the reaction Ru(tmm)(CO)3(g) + 2 O3(g) → Ru(s) + 2 CO2(g) + 5 CO(g) + 3 H2(g) (tmm: trimethylenemethane) was studied in optB88-vdW//rev-vdW-DF2 (remark: this method missed its lab check, putting depositions too far uphill), where its electronic energy of reaction equals -10.07 eV, its Δ_rG at 200 °C, p_i = 1 bar for every gas equals -15.40 eV, its Δ_rG at 300 °C, p_i = 1 bar for every gas equals -16.37 eV and its Δ_rG at 400 °C, p_i = 1 bar for every gas equals -17.32 eV.
the reaction Mo((CH3)3CN)2(N(CH3)2)2(g) → Mo(s) + 2 CH3C(CH2)CH3(g) + 2 CH3NCH2(g) + 2 H2(g) + N2(g) was studied in optB88-vdW//rev-vdW-DF2 (remark: this method missed its lab check, putting depositions too far uphill), where its electronic energy of reaction equals 4.06 eV, its Δ_rG at 200 °C, p_i = 1 bar for every gas equals -0.94 eV, its Δ_rG at 300 °C, p_i = 1 bar for every gas equals -1.83 eV and its Δ_rG at 400 °C, p_i = 1 bar for every gas equals -2.71 eV.